Crystal, Space group, Theory, μ_0M [T], P(E_F) [%]
Sc4BiSb2, I-42d, r²SCAN, 0.20, 64
Ca6RhSb2, P-62m, r2SCAN+rVV10, 0.076, -68